| compound | case | theory | remark | result |
|---|---|---|---|---|
| methylated amorphous SiO2 with 2.8 Si-CH3/nm² and 1.4 OH/nm² (model of SiOCH) | reaction O-H* + Si2Cl6 → O-Si(SiCl3)Cl2* + HCl, surface cell area 1.45 nm², p = 10 Pa | transition-state theory on r²SCAN+rVV10 | this method missed its lab check on sticking probabilities; one patch of a glass that a learned potential made; the slab may have a lower form | log10 of the site-normalized net reaction rate in s⁻¹ at 150 °C, with competing channels neglected -5.7; log10 of the site-normalized net reaction rate in s⁻¹ at 250 °C, with competing channels neglected -5.0; log10 of the site-normalized net reaction rate in s⁻¹ at 350 °C, with competing channels neglected -4.5; log10 of the site-normalized net reaction rate in s⁻¹ at 450 °C, with competing channels neglected -4.1 |
| loss of H⁺ from the neutral complex [WO(C6H4O2)(OH)2(H2O)] to give [WO2(C6H4O2)(OH)(H2O)]⁻ in water | ligand, in any protonation state: catecholate | ωB97M-V/C-PCM//B3LYP-D4 with no outer waters and a literature proton hydration energy | the same calculation in ωB97M-V/SMD missed its lab check | acid dissociation exponent at 25 °C -1.7 |
| PH3 on a distorted clean cubic TaN(100) surface | coverage 0.65 × 10¹⁴ cm⁻², molecular state | r²SCAN+rVV10 | the thin slab distorts; the surface is metastable, as it has a lower form | deformation energy of the surface 0.16 eV; adsorbate preparation energy 0.06 eV; adsorbate-surface interaction energy E_int at the adsorbed geometry -1.22 eV; nonlocal dispersion component of E_ads -0.24 eV; ΔZPVE upon adsorption 0.07 eV; largest harmonic wavenumber of the adsorbed species 2415 cm-1 |
| gaseous SnH3(CF3) | name: trihydrido(trifluoromethyl)tin | CCSD(T)//ωB97X-D3(BJ) | not checked against measurements | vertical IE 11.40 eV; adiabatic ionization energy (AIE) 10.04 eV; adiabatic electron affinity EA_ad 0.22 eV; vertical detachment energy of the anion 1.86 eV |
| solid W(C8H10)(CO)3 (C8H10 has SMILES Cc1cccc(C)c1) | molecular crystal, space group P21/m, Z = 2 in the primitive cell, hypothetical structure based on the Cr analogue | PBE0-D4//rev-vdW-DF2 | the same calculation in rev-vdW-DF2 missed its lab check on differences between like compounds; melting and decomposition are ignored; this method overstates metal-organics' vapor pressures, on average over tenfold | log₁₀(P_sat/Pa) at 25 °C -2.4; log₁₀(P_sat/Pa) at 100 °C 1.2; log₁₀(P_sat/Pa) at 150 °C 2.9; log₁₀(P_sat/Pa) at 200 °C 4.3; temperature at which the vapour pressure of the solid reaches 1 Torr 398 K |
| Al(N(CH3)2)Br2* → Al(N(CH3)2)Br* + Br* on the Al-terminated γ-TiAl(110) surface | - | RPBE//rev-vdW-DF2 | this method puts whole depositions too far uphill | energy of reaction with all species adsorbed separately 0.01 eV |
| elementary step MoCl5* → MoCl4* + Cl* on NH-covered Mo(110) with 5.3 preadsorbed NH per nm² | A = 1.12 nm² | RPBE//rev-vdW-DF2 | the layer rearranges into a higher form than its reference, and a lower one may exist; further bonds break past the saddle | E_TS relative to the gas-phase reactant -3.55 eV |
| quartz-type germanium(IV) oxide | oxygen-site fluorine (F_O), defect charge 0, electron spin 1/2, point symmetry ~C1 | HSE06 hybrid DFT | this charge is never the stable one | summed spin population Σρ(F) 0.10 electrons; summed spin population Σρ(Ge) 0.51 electrons; summed spin population Σρ(O) 0.39 electrons |
| electron-induced dipolar dissociation of gaseous GeF2Cl into F⁻ and GeFCl⁺ | - | PBE0-D3(BJ)//ωB97X-D3(BJ) | not checked against measurements | thermochemical reaction threshold ΔE(0 K) 10.42 eV |
| reaction Ti(CH3)Cl3(g) + 5/2 [AlI3]2(g) + 13/2 H2(g) → Al3Ti(s) + AlCl3(g) + Al(CH3)I2(g) + 13 HI(g) | - | rev-vdW-DF2 | this method missed its lab check, putting depositions too far uphill | ΔE_el for the reaction 13.12 eV; reaction Gibbs energy at 200 °C with all gaseous species at partial pressures of 1 bar 9.07 eV; reaction Gibbs energy at 300 °C with all gaseous species at partial pressures of 1 bar 8.33 eV; reaction Gibbs energy at 400 °C with all gaseous species at partial pressures of 1 bar 7.60 eV |
| gaseous AsO2F | name: fluorodioxoarsenic | ωB97M-V//ωB97X-D3(BJ) | - | E(cation//cation) − E(cation//neutral) -0.52 eV; energy of the relaxed anion relative to the anion at the neutral geometry -1.59 eV |
| vapor-phase elimination of atomic H from AlH3 to give AlH2 | - | B2GP-PLYP-D3(BJ)//ωB97X-D3(BJ) | not checked against measurements | bond strength (BDE, 0 K) 3.51 eV |
| Mo in place of one Cu atom 4.1 Å below the Cu(111) surface | - | r²SCAN+rVV10 on rescaled rev-vdW-DF2 geometries | the same calculation in rev-vdW-DF2 missed its lab check on pure metals | reaction energy ΔE for host + Mo(s) → Mo-substituted host + Cu(s) 2.01 eV |
| the gas-phase dissociative ionization e⁻ + ClO → O⁺ + Cl + 2 e⁻ | - | B2GP-PLYP-D3(BJ)//ωB97X-D3(BJ) | not checked against measurements | thermochemical reaction threshold ΔE(0 K) 16.17 eV |
| gaseous Hf(Si(OSiH3)3)CpCl2 | - | ωB97X-D3(BJ) | - | dipole moment μ 3.60 D |
| SiMe3(OMe) adsorbed on TiN(111), with a full layer of O in the places of the next N | coverage 1.08 × 10¹⁴ cm⁻², molecular state | vdW-DF2 | not checked against measurements; an idealized termination; a bond of the surface opens | E_ad (negative values indicate attraction to the surface) -1.35 eV |